DD-r²SCANH gives cubic perovskite SrTiO₃ ((111) plane strained biaxially by -2.4%) a calculated bandgap energy of 3.77 eV. Experiment gives unstrained SrTiO3 (cubic perovskite, Pm-3m) a band gap of 3.3 eV (indirect, approximate).
HSE12s+SOC gives HfO [P-62m] (-3% uniaxial strain along [11-20], other dimensions held) a calculated bandgap energy of 0.45 eV.
HSE06 predicts that monoclinic In₂AlGaS₄ [C2, no. 5] (C2 site ordering, fraction of unlike pairs = 33%) has a calculated bandgap energy of 1.16 eV.
HSE06@PBE gives triclinic Rb₄SiO₄ [P1̄, no. 2] (uniaxial strain ∥ [100]: -1%) a calculated bandgap energy of 4.31 eV.
LDA gives Ga3In4As4Sb3 [R3m] (-1% biaxial strain in the (0001) plane) a calculated bandgap energy of 0.00 eV.
rVV10 gives WVS2Se2 [P-6m2] a calculated bandgap energy of 0.00 eV.
HSE06 predicts that trigonal Ga₂InPAs₂ [P3m1, no. 156] (ε_biax = +3% in the (0001) plane, all other strains zero) has a calculated bandgap energy of 0.68 eV.
HSE06 gives Ag6Si2O7 [C2/m] a calculated bandgap energy of 1.46 eV.
PBEsol gives cubic LaLuMn₂Al₆ [Fm3̄m, no. 225] a calculated bandgap energy of 0.00 eV.
HSE06 gives BaRhSO6 [P312] (remark: doubtful: the cells may differ in a second way, such as a distortion that only some of them made, so their differences needn't come from the stated change) a calculated bandgap energy of 0.00 eV.
HISS gives orthorhombic Pt₆Ni₅Si [Cmmm, no. 65] a calculated bandgap energy of 0.00 eV.
PBEsol gives trigonal InAlPAs [P3m1, no. 156] (uniaxial strain ∥ [11̄00]: +3%) a calculated bandgap energy of 0.65 eV.